First-principles data

| Compound | Space group | System | Functional | Remark | Result |
|---|---|---|---|---|---|
| (001)-oriented monoclinic HfO2 on amorphous SiO2 | - | Hf atom (bonded to 6 O at 1.94 to 2.58 Å; 2.3 Å from the defect's centre; 1.0 Å into the monoclinic HfO2 from the interface) at an O vacancy (charge 0; 2.6 Å into the monoclinic HfO2 from the interface) in a stack | HSE06 ΔSCF | atoms' shifts narrowly missed their lab check; one small model of the interface; the frozen core made Hf's shifts 21% too large in test molecules | defect-induced shift in the Hf 4f binding energy of the same atom -0.45 eV |
| monoclinic HfO2 | P21/c | interstitial Hf, charge +4, atom: Hf with 7 O at 1.97 to 2.43 Å and 1 Hf at 2.67 Å, part of the defect | PBEsol ΔSCF on r²SCAN geometries | such values missed their lab check, which had only other elements; the frozen core may make Hf's shifts 10 to 20% too large | Hf 4f XPS chemical shift relative to the defect-free host 0.57 eV |